compound & space group & system & functional & mean atomic volume [Å³ per atom] \\
\hline
zinc-blende BeSe & F-43m & +1% uniaxial strain along [110] & PET-OMAD-S (machine-learned potential) & 17 \\